First-principles data

We ran dielectric-dependent r2SCAN hybrid on r2SCAN geometries on interstitial As at the 90° Shockley partial in cubic Si (Fd3̄m) (Burgers vector 1/6⟨112⟩, line along ⟨110⟩, glide plane (111), core structure: glide set, with the single-period reconstruction, one defect per 15.4 Å of line) (remark: the same calculation in r2SCAN missed its lab check; the clean core has a lower form, which was corrected for) and found that its binding energy to the dislocation (positive if they attract, charge 0) is 2.61 eV.